We ran harmonic transition-state theory on r2SCAN+rVV10//rev-vdW-DF2 on the reaction SiHF2* → SiHF* + F* on Si-terminated NbSi2(10-12) (remark: the same calculation in rev-vdW-DF2 missed its lab check on barriers; the surface itself rearranges) and found that its log10 k$_b$ (s⁻¹ per site, unit coverages) at 300 °C is 8.4. We ran r²SCAN on La,F-codoped polar orthorhombic HfO$_2$ (Pca2₁) with La on 6.25% of cation sites and F on 3.12% of anion sites (fully relaxed, one Hf$_{30}$La$_2$O$_{62}$F$_2$ special quasirandom structure (SQS), single-domain, x_1 along the long axis and x_3 along P, with P referenced to fluorite) (remark: not checked against measurements) and found that its piezoelectric charge coefficient (d33) is -1.8 pm/V, its piezoelectric charge coefficient (d31) is -5.0 pm/V, its piezoelectric charge coefficient (d32) is -1.1 pm/V, its piezoelectric charge coefficient (d15) is -4.3 pm/V, its piezoelectric charge coefficient (d24) is 7.4 pm/V and its effective d33,f of a film clamped by its substrate, along c is -3.52 pm/V. We ran CCSD(T)//ωB97X-D3(BJ) on gaseous TiCl3 (name: titanium trichloride) (remark: a large triples correction) and found that its IE_v is 9.10 eV. We ran rev-vdW-DF2//r2SCAN+rVV10 on the reaction Cl* + H* → HCl(g) (recombinative desorption) at two bonded surface atoms (Ge-Cl and Ge-H) on otherwise H-covered Si(110) (1.25 nm² cell) (remark: r2SCAN+rVV10 missed its lab check on barriers) and found that its energy barrier is 1.79 eV, its backward barrier from the adsorbed products is 0.17 eV and its overall reaction barrier, maximum energy rise from any state to a subsequent state, including product desorption is 1.87 eV. We ran r2SCAN + T-matrix and Boltzmann transport on Cd substituting for Zn (CdZn) in zinc oxide (defect conc. 1E20/cm³, charge 0) (remark: this method missed its lab check) and found that its average inverse relaxation time for phonon-defect scattering at 1.5 THz (mass term only) is 0.70 ns⁻¹, its average inverse relaxation time for phonon-defect scattering at 2 THz (mass term only) is 3.5 ns⁻¹, its average inverse relaxation time for phonon-defect scattering at 3 THz (mass term only) is 20 ns⁻¹ and its average inverse relaxation time for phonon-defect scattering at 4 THz (mass term only) is 15 ns⁻¹. When the aqueous reaction Si(OH)$_2$NH(SiH$_2$NH)$_3$ (ring cluster model of silicon nitride) + H$_3$PO$_4$ with Si–N cleavage at Si(OH)$_2$-NH (microsolvated by 3 extra waters, 1 mol/L etchant, associative route) is calculated with r2SCAN-D4/SMD//B3LYP-D4 (remark: this method missed its lab check), the Gibbs energy change ΔG for forming the prereaction complex from the separated reactants at 25 °C is 9.9 kJ/mol, the G(TS1) − G(separated reactants) for Si–O formation at 25 °C is 34.3 kJ/mol, the Gibbs free energy of the intermediate (adduct) relative to the separated reactants at 25 °C is 4.0 kJ/mol, the Gibbs energy of the Si–N cleavage transition state (TS2) at 25 °C measured from the reactants at infinite separation is 19.8 kJ/mol and the Gibbs energy ΔG of the post-reactive complex relative to the reactants at infinite separation (25 °C) is -49.7 kJ/mol. We ran binary-encounter-Bethe (BEB) theory on Hartree-Fock orbitals with an ωB97M-V threshold on gaseous Sn(NH2)4 (name: tetraamidotin) (remark: not checked against measurements) and found that its electron collisional ionisation rate coefficient in a Maxwellian plasma with kT_e = 2 eV is 4.4e-16 m³/s, its electron collisional ionisation rate coefficient in a Maxwellian plasma with kT_e = 3 eV is 3.2e-15 m³/s, its electron collisional ionisation rate coefficient in a Maxwellian plasma with kT_e = 5 eV is 1.9e-14 m³/s and its electron collisional ionisation rate coefficient in a Maxwellian plasma with kT_e = 10 eV is 9.7e-14 m³/s. We ran r2SCAN+rVV10 on the reaction Si-N + HF → Si-F + H-N of one molecule with one Si-N bond in hydrogenated amorphous silicon carbonitride (a-SiCN:H, 39 at.% H, Si$_{36}$N$_{22}$C$_{28}$H$_{54}$ cell) (at one 1.77 Å bond picked for a low transition state, with the attacked Si bonded to 1 H and 3 N, and the leaving N to 1 H and 2 Si at angles of 114° and 126° to the bond, at the transition state) (remark: the glass is a bond-switching model; the highest of 2 saddles) and found that its imaginary frequency (rest of the glass fixed) is 141 1/cm, its distance between the attacked Si and the leaving N is 1.94 Å, its Si···F separation of the attacked centre and the guest molecule's F is 2.55 Å, its separation between the incoming molecule's F and the transferred H is 1.90 Å and its distance of the transferred hydrogen atom from the leaving nitrogen atom is 1.03 Å. When the aqueous conversion of [RuO(O2)(OH)2(H2O)] (trigonal bipyramidal, triplet, ligand bound by 1 O) to [RuO(HO2)(OH)3] (trigonal bipyramidal, singlet, ligand bound by 1 O, protonated at O) (balanced by liquid water; ligand, in any protonation state: peroxide) is calculated with r2SCAN-D4/SMD//B3LYP-D4 with no outer waters (remark: not checked against measurements; a ligand is largely a radical, so the oxidation state is only formal), the standard-state Gibbs free energy change (25 °C) is -37.5 kJ/mol. When Si-substituted Pca2₁ ZrO$_2$, 3.12% of cation sites (0 GPa, one Zr$_{31}$SiO$_{64}$ quasirandom supercell, spatially uniform +P to −P switching, tetragonal pathway) is calculated with LDA (remark: the same calculation in r2SCAN+rVV10 missed its lab check; real films switch at far lower fields), the intrinsic coercive field from the maximum slope of the switching path, forward is 11.2 MV/cm and the intrinsic switching field from the maximum slope of the energy path, backward is 11.1 MV/cm. When interstitial Al (Al$_{\mathrm{i}}$) in niobium nitride (P-6m2) is calculated with RPBE on r2SCAN geometries (remark: not checked against measurements), the dissolution energy of Al, referenced to bulk Al is 7.53 eV. We ran LAK with a full core hole on r2SCAN geometries on an O atom (neighbours In at 1.99 Å (which has 4 O), In at 2.05 Å (5 O), In at 2.13 Å (6 O); 2.01 Å from the defect) at an O vacancy (charge +2; the missing O was bonded to 3 In; nearest metals In at 2.2 Å, In at 2.3 Å, In at 2.3 Å, In at 3.6 Å and In at 3.6 Å) in amorphous oxide of In and Ga in the atomic ratio 3:1 (smeared by 1 eV, energy axis anchored to the peak position measured for ZnO) (remark: such values missed their lab check; a learned potential made the glass) and found that its O K-edge onset energy (σ = 0.25 Mb) is 531.01 eV, its normalized first moment of the O K-edge XAS spectrum over 528–548 eV is 538.74 eV, its X-ray absorption peak energy E$_p$ (O K edge, 1st of 4 peaks) is 533.5 eV, its energy of the 2nd of 4 maxima in the oxygen K-edge X-ray absorption spectrum is 539.5 eV, its O K-edge absorption peak energy (3rd of 4 peaks) is 541.0 eV and its X-ray absorption peak energy E$_p$ (O K edge, 4th of 4 peaks) is 545.7 eV. We ran rev-vdW-DF2 on the surface reaction AlBr(ads) → Al(ads) + Br(ads) on Mo(110) (remark: this method missed its lab check; an earlier saddle may be higher; the saddle is mainly another motion than the bond's breaking) and found that its activation energy (E$_a$) relative to the adsorbed reactant state is 0.02 eV and its energy of the activated complex relative to the reactant in the gas phase is -2.71 eV. We ran r2SCAN+rVV10//rev-vdW-DF2 on the reaction CH2CH(CH)O* → CH2CH(C)O* + H* on Rh(211) (remark: the same calculation in rev-vdW-DF2 missed its lab check; the slab's lower magnetic state isn't used) and found that its activation energy (E$_a$) relative to the adsorbed reactant state is 0.52 eV. We ran r2SCAN-D4//ωB97X-D3(BJ) on the dissociation of an isolated TaF$_2$Cl$_3$ molecule into TaF$_2$Cl$_2$ and Cl⁻ upon capture of a free electron (remark: not checked against measurements) and found that its 0 K thermochemical threshold energy is 0.58 eV. We ran transition-state theory on rev-vdW-DF2//r2SCAN+rVV10 on the reaction [C4H7O]* + HfCl4 → Cl* + [C4H7O]HfCl3* at a full inhibitor layer of butanal (bound by butanal → C4H7O* + ½ H2; 6.1 per nm²) on bare Co(0001) slab (lateral cell area 1.47 nm², under 10 Pa of gas) (remark: not checked against measurements; a higher saddle may lie on the way; from a constrained structure, not a true saddle; the top may be a constrained point on the way into the layer; with estimated vibrations) and found that its activation energy for reaction out of the adsorbed state from the Arrhenius equation at 250 °C is 2.99 eV, its log10 of the forward rate constant from the adsorbed state (s⁻¹) at 250 °C is -16.7, its log10 of the back-reaction rate constant in s⁻¹ at 250 °C is 6.1 and its log10 of the site-normalised forward rate (s⁻¹) at 250 °C, reverse step neglected is -27.2. When polar orthorhombic (space group No. 29) HfO$_2$ co-substituted with Y (12.5% of cation sites) and Ti (6.25% of cation sites) plus compensating O-site vacancies (3.12% of O sites) (fully relaxed, one Hf$_{26}$Y$_4$Ti$_2$O$_{62}$ special quasirandom structure (SQS), single-domain, x_1 along the long axis and x_3 along P, with P referenced to fluorite) is calculated with HSE06 (remark: not checked against measurements; the polar phase is strongly distorted), the elastic stiffness C$_{44}$ is 78 GPa, the elastic stiffness C$_{55}$ is 67 GPa and the elastic stiffness C$_{66}$ is 91 GPa. We ran HSE06 ΔSCF on r2SCAN+rVV10 geometries on a surface O atom (bonded to 3 Hf, and to Si of the adsorbate; 1.3 Å below the adsorbate-free surface's top heavy atom) beside the adsorbed product of the step O-H* + Si(nPr)(OMe)3 → O-Si(nPr)(OMe)2* + MeOH on hydroxylated (-111) surface of monoclinic HfO$_2$ with 2.3 terminal and 2.3 bridging OH groups per nm² (adsorbed at an areal density of 0.76/nm²) (remark: its lab check passed, but had no case like this; the product may have lower forms) and found that its O 1s XPS binding energy referred to the vacuum level of the surface before adsorption and calibrated to a single measured peak is 535.42 eV and its O 1s chemical shift referenced to the substrate's own O 1s line is 0.22 eV. When the band of the umbrella of CH3 bonded to C (2 modes per cell) at the reacting site after the step N-H* + Hf(MeCp)2Me(OMe) → N-Hf(MeCp)2(OMe)* + CH4 on (0001)-oriented β-Si$_3$N$_4$ with 6.0 NH$_2$ and 6.0 NH surface species per nm² (1.5 nm² surface cell) is calculated with r2SCAN+rVV10 (remark: not checked against measurements; the product may have lower forms), the surface-normal component of the infrared intensity per cell is 0.9 km/mol. When an O atom (in C2H7HfO3Zn; bonded to H, Hf and Zn) of the adsorbed product of the step Hf-O-H* + ZnEt2 → Hf-O-ZnEt* + C2H6 (earlier: HfCl4 binds at O-H and loses Cl as HCl, then H2O replaces the grafted group's Cl with OH, releasing HCl (three times)) on α-cristobalite SiO2(101) with 4.9 single silanols per nm² (coverage 0.61 per nm²) is calculated with PBEsol ΔSCF on r2SCAN+rVV10 geometries (remark: its lab check passed, but had no case like this; the product may have lower forms), the O 1s XPS binding energy referred to the vacuum level of the surface before adsorption and calibrated to a single measured peak is 537.90 eV and the O 1s chemical shift referenced to the substrate's own O 1s line is -0.04 eV. We ran r2SCAN+rVV10 on the reaction HfI4 → HfI3* + I* at a full inhibitor layer of pyridine (bound by pyridine → C5H4N* + ½ H2; 4.7 per nm²) on bare W(110) slab (surface cell area 1.48 nm²) (remark: not checked against measurements; from a constrained structure, not a true saddle; the inhibitors move aside, over an unknown barrier) and found that its TS energy relative to separated reactants is 0.05 eV, its reaction barrier from the adsorbed state is 0.54 eV and its shift of the transition-state energy by the inhibitor, inhibited less uninhibited surface, each at its best site is 5.25 eV. We ran ωB97M-V//ωB97X-D3(BJ) on gaseous RuF3(NH2) (name: amidotrifluororuthenium) (remark: not checked against measurements; a ground state's spin is unsure; spin-contaminated) and found that its IE_v is 10.44 eV. When a substrate-free ZrO$_2$ film 5 cation layers thick, cut parallel to the (-111) plane of the monoclinic P21/c crystal (44 Å² surface cell, 4 H$_2$O added to each of the top and bottom faces) is calculated with one-shot HSE06 on r2SCAN+rVV10 orbitals and geometries (remark: not checked against measurements; some molecules are loosely bound and turn easily; sensitive to the arrangement of H), the Δ(E$_{vac}$ − E$_{VBM}$) relative to the bare film (bulk VBM, mean of the two faces) is -1.60 eV. We ran ωB97M-V//ωB97X-D3(BJ) on the reaction of InF$_3$ with SiH$_4$ to form In(SiH$_3$)F$_2$ and HF in the gas phase (remark: not checked against measurements) and found that its enthalpy of the singlet transition state relative to the separated reactants at 298 K is 86.3 kJ/mol.